{"formula": "tetragonal hafnium titanium oxide (Hf₂Ti₂O)", "sg": "P4/mmm", "case": "lattice parameters set to Hf₂Zr₂O values", "xc": "HSE", "calculated band-gap energy [eV]": 0.00}
{"formula": "tetragonal TiNbMoCu₅ intermetallic", "sg": "P4/mmm", "xc": "HSEsol", "calculated band-gap energy [eV]": 0.00}